First-principles data

## In4Ga3P6As (space group R3m), Sb-for-P substitution (site 1 of 6), 1 in 18
r2SCAN+rVV10 results
substitution energy: 0.36 eV

## Ba2RhIr3Sn4 (space group P-4m2)
PBEsol results
density of states within about 0.4 eV of the Fermi energy: 0.632 states/eV per atom

## Sn2CN2O (space group Pccn)
DD-r2SCANH results
calculated largest eigenvalue gap in the neighborhood of the Fermi level: 2.502 eV
calculated electronic gap between occupied and empty levels: 2.502 eV

## Hf3MnRu2 (space group P4/mmm)
MACE-MPA-0 (machine-learned potential) results
cell volume per atom: 16.6 Å3/atom

## intermetallic Zr2Pt2AlBi (space group Fdd2), Ag-for-Pt substitution, 1 in 8
MACE-MPA-0 (machine-learned potential) results
substitution energy: 2.79 eV

## Bi2I5Br (space group P1)
HSE06+D3(BJ) results
cell volume per atom: 39.2 Å3/atom

## Tl2ZnSiTe4(100) slab (space group I-42m), 12.5 Å film
PBEsol results
conduction band minimum below the vacuum level: 4.63 eV

## intermetallic Ca10InHg5 (space group Cm), middle pair
r2SCAN+SOC results
remark: doubtful: it includes the strain energy of another functional's geometry
defect–defect interaction energy (negative if attractive): -0.015 eV

## francium sodium hydride (FrNaH2) (space group P4/nmm)
HSE06 results
cell parameter a: 4.560 Å
length of lattice vector c: 9.091 Å
mass per unit volume: 4.357 g/cm^3
mean NN distance: 2.535 Å
smallest interatomic separation: 2.275 Å

## SrPd2In (space group R-3m), (11-20) surface, 11.5 Å film
HSE12s+SOC results
E_vac − E_F: 3.56 eV

## intermetallic LaFeAl4 (space group Pmma)
r2SCAN+SOC results
density of states within about 0.4 eV of the Fermi energy: 0.574 states/eV per atom

## lacunar spinel Mo4AlS8 (space group F-43m), In-for-Mo substitution, 1 in 8
HLE17 results
density of states within about 0.4 eV of the Fermi energy: 0.224 states/eV per atom
DOS spin polarization near E_F: -28.86 %
total magnetization of the cell: 0.776 Bohr magnetons
largest single-site spin moment (m_max): 0.838 Bohr magnetons

## titanium tantalum telluride (TiTa2Te4) (space group C2/m), (110)-oriented surface, 10.4 Å film
r²SCAN results
remark: doubtful: it includes the strain energy of another functional's geometry
E_surf: 0.61 J/m^2

## Co4CN (space group Fdd2)
PET-OMat-S (machine-learned potential) results
ΔH_f: 0.04 eV per atom

## zircon-type YbVO4
PBEsol results
remark: doubtful
ΔH_f: -2.78 eV per atom

## CsMg2Cd2As3 (space group Pmmm), neutral As vacancy (4-fold site), 32-atom cell, from the pure elements
HSE06 results
remark: doubtful: it includes the strain energy of another functional's geometry
E_f: 2.53 eV

## Nb8C3N5 (space group Amm2), B-for-C substitution (site 2 of 3), 1 in 6
r2SCAN+D3(BJ)-ATM results
density of states within about 0.4 eV of the Fermi energy: 0.461 states/eV per atom

## PbGe4O9 (space group C2), neutral O-site vacancy (site 2 of 5), 28-atom cell, from the pure elements
MACE-MPA-0 (machine-learned potential) results
E_f: 3.61 eV

## intermetallic Sc3RhAu2 (space group P4/mmm), neutral Sc-site vacancy (next to 4 Au, 4 Rh and 6 Sc), 24-atom cell
r²SCAN results
mean outward relaxation of the nearest neighbours around the defect: -0.030 Å
largest displacement of a host atom: 0.447 Å

## Ti2TaIr (space group P4/mmm), (110) surface, 8.7 Å film
WC results
remark: doubtful: it includes the strain energy of another functional's geometry
E_surf: 2.33 J/m^2

## intermetallic Ti4Ni3Ag5Al4 (space group P-43m)
PBEsol results
density of states within about 0.4 eV of the Fermi energy: 0.523 states/eV per atom
maximum phonon frequency at Γ (simulation cell): 317.5 1/cm
energy of mixing ΔE_mix (reference states: TiAg2Al and TiNi2Al, both in space group Fm-3m): 51.79 meV per atom

## intermetallic Pt4In (space group I4/m)
HSE06 results
remark: doubtful: it includes the strain energy of another functional's geometry
ΔH_f: -0.36 eV per atom

## lithium gold hydride (LiAuH2) (space group R-3m), (11-20)-oriented surface, 11.0 Å film
sX-LDA results
calculated E_g (direct): 2.260 eV

## cobalt gallium germanide (Co2GaGe2) (space group P-3m1), (0001)-oriented surface, 4.7 Å film
LDA results
calculated VBM–CBM gap: 0.00 eV